Calculated properties

crystal  symmetry  system  theory  work function [eV]
FeNb2S6  C2/m  sheet, 2 layers  rVV10  5.77
CrIrAl₂(110)  Fm-3m  6.4 Å film  DFT-LDA  4.82
Ag₂H₂F₅(010)  Immm  9.6 Å film  DFT (PBEsol)  7.07
Ag₇Cu₃(110)  P4/mmm  8.1 Å film  DFT (PBEsol)  4.41